Computed values

| crystal | space group | functional | electron effective mass along b [m_0] | me* along c [m_0] |
|---|---|---|---|---|
| C12H14Br2I4N2Pb | P2_1/c | r²SCAN+rVV10 | 0.34 | 0.35 |